Calculated properties

Ca2AgAl7 in C222, substitutional Zn on the Al site (Zn_Al) (site 4 of 5), 1 in 21 by GGA-PBEsol → cell length a 5.934 Å, lattice constant b 5.951 Å, length of lattice vector c 11.43 Å, ⟨dNN⟩ (dopant site, 5-fold coordination) 2.567 Å, per-atom volume change ΔV/V0 -0.957 %
Cu2CdSnTe4 in I-42m, substitutional Sr on the Cd site (Sr_Cd), 1 in 4 by mBEEF (remark: doubtful: it includes the strain energy of another functional's geometry) → substitution energy -1.75 eV
BaSeAsPO8 in Cm by optB88-vdW (remark: doubtful) → mh* (harmonic average over directions) 2.140 m0
VMoP2(10-10) in P-3m1, 8.1 Å film by r²SCAN → electronic density of states near the Fermi level (within about 0.2 eV) 0.697 states/eV per atom
Ca2Ir3ZnGa4 in P-4m2, substitutional Hg on the Ga site (Hg_Ga) (site 2 of 3), 1 in 16 by r2SCAN+SOC → electronic density of states near the Fermi level (within about 0.4 eV) 0.441 states/eV per atom
NbMo3Se6Te2 in P3m1 by rev-vdW-DF2 → electronic density of states near the Fermi level (within about 0.4 eV) 0.257 states/eV per atom
CaHfNi2(110) in P4/mmm, 6.8 Å film by r²SCAN → average nearest-neighbor distance 2.654 Å, extent of the slab's atomic coordinates along the surface normal 5.349 Å, shortest interatomic distance 2.481 Å
Sr2InSn in Fm-3m by r²SCAN → atomic volume 33.2 Å3/atom
In2GaP2Sb in Imm2, Si substituting for Ga, 1 in 5 by r²SCAN (remark: doubtful) → substitution energy 1.55 eV
Ag3In2Sn2(001) in C2/m, 9.6 Å film by GGA-PBEsol (remark: doubtful) → electronic density of states near the Fermi level (within about 0.2 eV) 0.382 states/eV per atom
PdAuIn4(101) in P4/mmm, 11.1 Å film by r²SCAN → work function Φ 4.14 eV
B-Nb2O5 in C2/c, Gd substituting for Nb, 1 in 8 by GGA-PBEsol → computed width of the largest electronic gap close to EF 2.069 eV, computed HOMO-LUMO energy gap ΔEHL 0.000 eV; vs measured: Nb2O5 (phase not stated): band gap 3.4 eV (n-type)
Ti2Pt3 in Cmcm by MEAM (force field) → compression modulus 224 GPa
CaZn4Ge3 in P4/mmm, substitutional Al on the Ge site (Al_Ge) (5-fold site), 1 in 12 by HISS → electronic density of states near the Fermi level (within about 0.4 eV) 0.135 states/eV per atom
Tl2ReCl2Br4(001) in C2/m, 11.8 Å film by HSE (remark: not the ground state) → average nearest-neighbor distance 2.628 Å, extent of the slab's atomic coordinates along the surface normal 9.056 Å, shortest interatomic distance 2.344 Å
hexagonal hafnium diboride, substitutional Pd on the Hf site (Pd_Hf), 1 in 8 by HSE → electronic density of states near the Fermi level (within about 0.4 eV) 0.125 states/eV per atom
chalcopyrite CuGaTe2 in I-42d, Sb substituting for Ga, 1 in 10 by DFT-LDA (remark: doubtful: it includes the strain energy of another functional's geometry) → substitution energy 1.89 eV
ScTeS in Cmcm, neutral interstitial O atom (O_i), 36-atom cell by GGA-PBEsol → electronic density of states near the Fermi level (within about 0.4 eV) 0.268 states/eV per atom
ZrTiSe3Te in Pm, neutral Te-on-Se antisite (site 4 of 6), 24-atom cell, from the pure elements by r2SCAN+SOC (remark: doubtful: it includes the strain energy of another functional's geometry) → ΔEf 0.87 eV
Zr2TaNbN4 in P3m1, neutral B interstitial, 32-atom cell by r²SCAN → electronic density of states near the Fermi level (within about 0.4 eV) 0.290 states/eV per atom
CdAl4SbAsP2Se in Pm by PBEsol+D3(BJ) (remark: doubtful: it includes the strain energy of another functional's geometry) → ΔE_mix vs. Pm CdAl4SbAs3Se and Pm CdAl4SbP3Se -0.005 meV/atom
Li3TbBi2 in P-3m1, (11-20) surface, 9.2 Å film by GGA-PBEsol → average nearest-neighbor distance 2.805 Å, extent of the slab's atomic coordinates along the surface normal 7.382 Å, shortest interatomic distance 2.697 Å
ordered Cd0.5Hg0.5S0.25Se0.75(11-20) in P3m1, 6.4 Å film by GGA-PBEsol → ionization potential (IP) 5.74 eV
ordered Cs0.5Rb0.5YSe2(11-20) in P-6m2, 8.4 Å film by HSE → average nearest-neighbor distance 2.921 Å, extent of the slab's atomic coordinates along the surface normal 7.565 Å, shortest interatomic distance 2.706 Å
Cs2SiH6(11-20) in P-3m1, 8.6 Å film by EV93 → electron affinity χ 1.99 eV
Ti2Te(001) in C2/m, 9.4 Å film by GGA-PBEsol (remark: doubtful: the average over energy may be far from the value at the Fermi level itself, and can even change the other way) → electronic density of states near the Fermi level (within about 0.2 eV) 1.101 states/eV per atom
Y3Fe2B2N3 in I4/mmm, (100) surface, 6.8 Å film by HSE → net spin moment 0.45 μ_B/atom
ordered InAs0.4P0.4Sb0.2 in P1 by GGA-PBEsol → E_form -0.18 eV/atom
In2Al5As6Sb in R3m, substitutional Si on the As site (Si_As) (site 3 of 6), 4.17% Si by r2SCAN+D3(BJ) → computed HOMO-LUMO energy gap ΔEHL 0.000 eV
ordered Mg0.375Cd0.125Zn0.5O in P3m1, neutral O vacancy (V_O) (site 6 of 8), 48-atom cell by GGA-PBEsol → computed width of the largest electronic gap close to EF 0.974 eV, computed HOMO-LUMO energy gap ΔEHL 0.974 eV
BaMgBiF in P4/nmm by r2SCAN+D3(BJ)-ATM → atomic volume 26.5 Å3/atom
CdZn6S7 in R3m by HSE → computed width of the largest electronic gap close to EF 2.774 eV, computed HOMO-LUMO energy gap ΔEHL 2.774 eV